First-principles data

* low-density amorphous InGaZnO4 (5.24 g/cm³), In atom (bonded to 5 O at 2.11 to 2.25 Å), defect-free, quenched sample 2: r2SCAN with semicore states (remark: such values missed their lab check, which had only other elements; a learned potential made the glass; the sign means little, as η is near 1) indium-115 quadrupolar coupling C_Q 259 MHz